DFT results

ωB97M-V//r2SCAN+rVV10 predicts that the etch reaction GaF3(s) + 2 iPrOH(g) → GaF(OiPr)2(g) + 2 HF(g) of crystalline GaF₃ (space group R-3c) (remark: only r2SCAN+rVV10 has a lab check's verdict) has an overall ΔE per removed atom of 3.12 eV.

r2SCAN+rVV10 predicts that a bilayer of MoSSe (S-Mo-Se from the bottom) on MoSSe (Se-Mo-S from the bottom) in AbA AbA stacking (at -2% biaxial strain, sites lettered from the bottom, anions in capitals) (remark: not checked against measurements) has a ΔE relative to AbA BcB stacking of 69.74 meV per unit cell and an interlayer separation measured between the facing planes of atoms of 3.700 angstrom.

PBEsol ΔSCF on r2SCAN+rVV10 geometries gives a surface Zr atom (bonded to 6 O, and to O of the adsorbate; 1.3 Å below the adsorbate-free surface's top heavy atom) beside intact adsorbed CO2 on clean monoclinic ZrO₂(1̄11) surface (coverage 0.75 per nm²) (remark: its lab check passed, but had no case like this; its calibration, in a metal, may not carry over; less sure for a transition metal in a compound) a Zr 3d5/2 binding energy (referenced to the vacuum level of the adsorbate-free surface, calibrated to one measured line) of 186.49 eV.

DFT-HSE06 predicts that F on O's site next to Y on Hf's site in HfSiO4 (space group I41/amd) (charge +1, spin 1/2, about Cs symmetry, nucleus: F with 1 Si at 1.66 Å, 1 Y at 2.30 Å and 1 Hf at 2.51 Å, part of the defect, 4.33 Å from the atom with the most spin) (remark: in a test radical the isotropic part was over 25% off the all-electron value) has a ¹⁹F isotropic hyperfine interaction A_iso of -0.47 MHz and an anisotropic ¹⁹F hyperfine constant b (A∥ = a + 2b) of 0.79 MHz.

r2SCAN+rVV10 gives the reaction Sn-O + H2O → Sn-OH + H-O of one molecule with one Sn-O bond in non-crystalline SnO₂ (at one 1.93 Å bond picked for a low transition state, with the attacked Sn bonded to 5 O, and the leaving O to 2 Sn at an angle of 128° to the bond) (remark: a learned potential made the glass; the attacked bond doesn't fully break) a calculated gamma-point energy gap of the simulation cell at the TS geometry of 1.29 eV and a calculated cell bandgap at the Γ point after the reaction of 1.19 eV.

r2SCAN on HSE06 geometries gives the Ga–Cu complex (Ga_Al–Cuᵢ) in α-aluminum oxide (charge +2, spin 1/2, about C1 symmetry, nucleus: Ga with 6 O at 1.86 to 2.17 Å, part of the defect, 3.76 Å from the atom with the most spin) a ⁶⁹Ga quadrupolar coupling constant CQ of 15.1 MHz and a ∫(ρ↑ − ρ↓) dV over the atom's Voronoi cell of 0.003 electrons.

DFT-PBEsol predicts that the band of the antisymmetric O-C stretch of CH bonded to two O (one mode per cell) at the reacting site after the step O-HfCl3* + HCOOH → O-HfCl2(O2CH)* + HCl (earlier: HfCl4 binds at O-H and loses Cl as HCl) on low-cristobalite SiO₂(101) (single-silanol coverage: 4.9 nm⁻²) (1.6 nm² cell) (remark: such values missed their lab check in r2SCAN+rVV10; another conformer than in r2SCAN+rVV10; the product may have lower forms) has a harmonic frequency ω of 1564 cm-1.

DFT-PBEsol predicts that layered hexagonal phase of AlN containing magnesium at 16.7% and hafnium at 16.7% of the cation sites, constrained to stay flat (clamped to the wurtzite phase's (0001) plane at +2% biaxial strain, one quasi-random Al32Mg8Hf8N48 cell) (remark: not checked against measurements) has a ΔE relative to the wurtzite film of 106.9 meV per formula unit.

DFT-r2SCAN gives an O atom (bonded to 2 In and 1 Ga; 2.65 Å from the defect) at an O vacancy holding two H (charge +2; as one H on metal and a hydroxyl; the missing O was bonded to 1 In and 2 Ga; nearest metals Ga at 1.9 Å, In at 2.2 Å, Ga at 2.5 Å, Ga at 2.8 Å and Ga at 3.6 Å) in a-InGaO (In:Ga = 1:2) (remark: such values missed their lab check; a learned potential made the glass) a ¹⁷O QCC (C_Q) of 4.70 MHz and an asymmetry ηQ of the quadrupole coupling tensor of 0.41.

HSE06 on r2SCAN geometries predicts that an O atom (bonded to 2 In, 1 Ga and 1 Zn; 3.59 Å from the defect) (the lower in coupling of 2 such) at an O vacancy holding two H (charge +2; as one H on metal and a hydroxyl; the missing O was bonded to 1 In and 2 Ga; nearest metals Ga at 1.9 Å, In at 2.1 Å, Ga at 2.5 Å, In at 3.1 Å and Ga at 3.5 Å) in amorphous oxide with a metal composition of In:Ga:Zn = 2:3:1 (remark: such values missed their lab check; a learned potential made the glass) has a ¹⁷O QCC (C_Q) of -2.95 MHz.

RPBE//r2SCAN+rVV10 gives the reaction H2S(g) → S(surface) + H2(g) on otherwise bare NiSi(010) slab (Pnma, with b the smallest lattice parameter) carrying 10.6 S adatoms per nm² (1.13 nm² cell) (remark: not checked against measurements; a rebuilt layer, which a real surface needn't reach; the starting surface has a lower form) a mean energy of reaction for building up this coverage from zero of -0.68 eV.

optB88-vdW//rev-vdW-DF2 gives SiH₂N(CH₃)₂* → N(CH₃)₂* + SiH₂* on Si/Ti-terminated Ti₅Si₃(0001) (remark: not checked against measurements; the program warned about an electronic state) a reaction energy for separately adsorbed reactants and products of 0.14 eV.

LAK on r2SCAN geometries gives an In atom (bonded to 6 O; 2.64 Å from the defect) at interstitial H (charge +1; as a hydroxyl; nearest metals In at 2.4 Å, In at 2.6 Å, In at 2.7 Å, In at 2.8 Å and In at 3.1 Å) in amorphous oxide with a metal composition of In:Ga:Zn = 10:1:1 (remark: such values missed their lab check, which had only other elements; a learned potential made the glass) a C_Q (e²qQ/h) of ¹¹⁵In of 181 MHz.

DFT-r2SCAN gives NbSi2 (space group P6222) (C40 structure, in tension along [10-10], other stresses relaxed) (remark: not checked against measurements) an engineering tensile strain at peak stress of 15 %.

r2SCAN+rVV10 predicts that the 16-formula-unit anatase TiO₂ cell containing 1 substitutional Er_Ti and 1 interstitial H_i (lowest arrangement found, stress-free, space group Pm) (remark: not checked against measurements) has an Er effective coordination number of 5.9, a maximum displacement d_max of Er from its ideal site of 0.01 angstrom, a maximum displacement d_max of O from its ideal site of 0.53 angstrom, an average H–ligand bond length of 0.973 angstrom, a minimum first-shell bond length R_min of H of 0.973 angstrom and a H effective coordination number of 1.

DFT-PBEsol predicts that antipolar Pbca ZrO₂ co-doped with 3.12% La and 3.12% Sc on the cation sublattice and charge-compensated by 1.56% vacancies on the O sublattice (stress-free, one quasi-random Zr30LaScO63 cell) (remark: not checked against measurements) has a shortest pseudocubic lattice parameter of 5.030 angstrom, an intermediate pseudocubic lattice parameter of 5.095 angstrom and a length of the longest pseudocubic cell edge of 5.255 angstrom.

HSE06 on r2SCAN+rVV10 geometries predicts that Hf₀.₅Zr₀.₅O₂ + 6.25 at.% Lu (cation basis), orthorhombic Pbca, antipolar, with 1.56% of O sites empty to balance the dopant charge (clamped to the polar phase's (001) plane at -2% biaxial strain, in its own lowest orientation, one quasi-random Hf15Zr15Lu2O63 cell) (remark: not checked against measurements) has a calculated electronic band gap (counting any defect levels) of 5.06 eV.

r2SCAN+rVV10 predicts that the etch step (*Ge)2GeBr2 + HBr(g) → (*Ge)GeBr3 + *GeH (HBr breaking the Ge-Ge back bond; once the site has reacted with 1 HBr) on hydrogen-terminated germanium (111) with one Ge-H bond per top-layer atom (1.25 nm² cell) (remark: this method missed its lab check on barriers) has an activation energy from the adsorbed state of 1.68 eV, a TS energy relative to isolated reactants of 1.41 eV and an Ea (reverse) of 1.54 eV.

r2SCAN + T-matrix and Boltzmann transport gives a C atom occupying a N lattice site in β-silicon nitride (space group P6₃/m, No. 176) (2c (on the threefold axis) N site, charge +1, C relaxed off the site, no free-carrier scattering, 1e20 defects/cm³) (remark: this method missed its lab check on dopants that give free carriers; the defect's scattering is probably a little low; this method makes the pure crystal's conductivity far too high) a κL (⊥ c, 300 K) of 106 W/(m·K) and a c-axis lattice thermal conductivity κL at 300 K of 214 W/(m·K).

PBE0-D3(BJ) on r2SCAN+rVV10 geometries gives the reaction B-C + HBr → B-Br + H-C of one molecule with one B-C bond in amorphous SiBCN with 8% H (modelled as Si28B24N54C8H10) (at one 1.63 Å bond picked for a low transition state, with the attacked B bonded to 2 N and 1 C, and the leaving C to 3 B and 1 Si at angles of 99°, 117° and 120° to the bond) (remark: the glass is a bond-switching model; this glass's gap and easiest reactions may be those of defects; the molecule splits at another bond first) a calculated cell bandgap at the Γ point after the reaction of 4.46 eV.

DFT-PBEsol gives the band of the symmetric C-H stretch of CH3 bonded to Al (the lower in wavenumber of 2 such; one mode per cell) at the reacting site before the step AlMe2* → AlMe* + Me* (earlier: AlMe3 monomer dissociates at its bond to Me) on clean amorphous InGaZnO₄ surface (1.2 nm² cell) (remark: such values missed their lab check in r2SCAN+rVV10; one small patch, and a learned potential made the glass) a harmonic frequency ω of 2884 cm-1.

DFT-HSE06 predicts that Mg on Ga's site next to Zn on Ga's site in wurtzite GaN (space group P63mc) (in its lowest form at each charge) (remark: its two charges lie on unlike sites or axes; not checked against measurements) has an acceptor ionization energy (0/−1) of 0.27 eV, a linear pressure coefficient of ε(0/-1) − E_VBM of 1 meV/GPa and a rate of change with pressure of EC − ET for the (0/-1) level of 37 meV/GPa.

optB88-vdW//rev-vdW-DF2 predicts that the reaction Co(EtCp)2* → Co(EtCp)* + (EtCp)* on Si-terminated CoSi2(111) precovered with 8.1 H per nm² (1.49 nm² cell) (remark: the same calculation in rev-vdW-DF2 missed its lab check on clean surfaces' barriers; the layer has a lower arrangement that the search missed; the saddle is mainly another motion than the bond's breaking) has an Ea from the adsorbed reactant of 1.46 eV.

r2SCAN+rVV10 predicts that a free-standing HfO₂ slab (parent phase: polar orthorhombic Pca21, orientation: (111), cation layers: 10) (polar axis c, bare) (remark: not checked against measurements) has an average Bader charge on the cations of cation plane 1, counting from the surface with positive polarization charge of 2.63 e, an average Bader charge on the cations of cation plane 2, counting from the surface with positive polarization charge of 2.66 e, an average Bader charge on the cations of cation plane 3, counting from the surface with positive polarization charge of 2.66 e, an average Bader charge on the cations of cation plane 4, counting from the surface with positive polarization charge of 2.66 e, an average Bader charge on the cations of cation plane 5, counting from the surface with positive polarization charge of 2.66 e and an average Bader charge on the cations of cation plane 6, counting from the surface with positive polarization charge of 2.66 e.

DFT-HSE06 gives an Y atom occupying a Ti lattice site in anatase (titanium dioxide) (net spin 1 μB at charge 0 and 0 μB at charge -1) (remark: the same atoms are lower as another defect; from an extrapolated curve; such barriers missed their lab check, and real ones can be far lower) a Marcus barrier for electron capture in charge state 0 of 0.27 eV.

HISS gives interstitial oxygen near the interface between amorphous Al₂O₃ and the underlying amorphous In₃GaZn₂O₈ (2.5 Å into the amorphous In3GaZn2O8 from interface 2, bonded to 1 Ga + 2 In + 1 Zn at charge +1, bonded to 3 In + 1 Zn at charge -2, Fermi level at the VBM of amorphous In3GaZn2O8, against O2 molecules) (remark: one site in one model; the defect moves or rebonds away from this site; not checked against measurements) a defect formation energy in charge state +1 of -0.35 eV.

RPBE//rev-vdW-DF2 predicts that CH₃OH(a) → CH₃O(a) + H(a) on Ru(0001) precovered with 1.3 1,5-COD/nm² (1.59 nm² cell, cod: 1,5-cyclooctadiene) (remark: the clean surface's cell may differ in width) has a change in transition-state energy from the clean surface, with both energies relative to the gas of 0.03 eV.

r2SCAN with HSE06 band edges predicts that a Rh atom occupying an Al lattice site in cubic InAl₃P₄ (space group P4̄3m, No. 215) (an ordered alloy) (remark: less sure for a partly filled d or f shell; the host's gap may be too narrow) has a charge-state transition level (+1/0) referenced to the VBM of 0.82 eV, a donor ionization energy (+1/0) of 1.59 eV, an acceptor ionization energy (0/−1) of 1.60 eV, a charge-state transition level (0/−1) under the CBM of 0.81 eV, a charge-state transition level (−1/−2) referenced to the VBM of 2.06 eV and a charge-state transition level (−1/−2) under the CBM of 0.34 eV.

r2SCAN+rVV10 on r2SCAN geometries gives the recoil ejection of Si from the surface of F-passivated Si(111) (one F per top-layer Si) (kick along the outward normal to the Si atom, which has 4 Si-Si bonds to the surface and lies 2.36 Å below the highest atom, 1.15 nm² cell at 0 K) (remark: the same calculation in r2SCAN missed its lab check on differences between elements' cohesive energies) an unrelaxed removal energy of neutral Si (all atoms fixed) of 9.23 eV.

RPBE ΔSCF on r2SCAN+rVV10 geometries predicts that a C atom (bonded to H and 2 C, and to Ru of the surface; one of 5 alike) of intact adsorbed NiCp2 on bare (110) face of RuAl (coverage 1.00 per nm²) (remark: not checked against measurements; partly dissociated, with a bond stretched by over 18%) has a shift in C 1s core ionisation energy (binding energy plus adsorbate-free surface work function) relative to carbon attached to 4 H in CH₄ gas of -2.24 eV.

DFT-HSE06 predicts that an Er atom occupying a Ba lattice site in rhombohedral BTO (space group R3m, No. 160) has a minimum Er–O interatomic distance in charge state +1 of 2.24 angstrom, a displacement of Er from the lattice site in charge state +1 of 0.52 angstrom, a minimum Er–O interatomic distance in charge state 0 of 2.27 angstrom and a displacement of Er from the lattice site in charge state 0 of 0.56 angstrom.

r2SCAN+rVV10 predicts that antipolar orthorhombic (Pbca) Hf0.5Zr0.5O2 with Ba on 3.12% of the cation sites and compensating vacancies on 1.56% of the O sites (clamped to the polar phase's (001) plane at 0% biaxial strain, in its own lowest orientation, one quasi-random Zr16Hf15BaO63 cell) has an effective coordination number of barium of 7.3, a mean bond distance of Ba to its bonded neighbours of 2.624 angstrom, an effective coordination number of hafnium of 6.7, a mean bond distance of Hf to its bonded neighbours of 2.131 angstrom, an effective coordination number of zirconium of 6.7 and a mean bond distance of Zr to its bonded neighbours of 2.149 angstrom.